orthorhombic BaOSZn (Cmcm) | r2SCANh | calculated smallest direct band-gap energy E$_g$,dir 3.70 eV
cubic NiSbY (F$\bar{4}$3m) | r2SCANh | calculated smallest direct band-gap energy E$_g$,dir 1.64 eV
rhombohedral AsI$_3$ (R$\bar{3}$) | PBE0 | calculated smallest direct band-gap energy E$_g$,dir 3.90 eV
rock-salt LaP (Fm-3m), on the r2SCAN structure | r2SCANh | calculated smallest direct band-gap energy E$_g$,dir 0.70 eV
Cs2AgSbCl6 double perovskite (Fm-3m) | PBE+D3 | calculated smallest direct band-gap energy E$_g$,dir 2.35 eV
orthorhombic Ag$_2$CrO$_4$ (Pnma) | BLYP (remark: it relaxed far from the starting structure) | calculated smallest direct band-gap energy E$_g$,dir 1.48 eV
hexagonal Br$_3$CsMn (P6$_3$/mmc) | rev-vdW-DF2 | calculated smallest direct band-gap energy E$_g$,dir 1.96 eV
wolframite-type O$_4$WZn | r2SCANh | calculated smallest direct band-gap energy E$_g$,dir 4.24 eV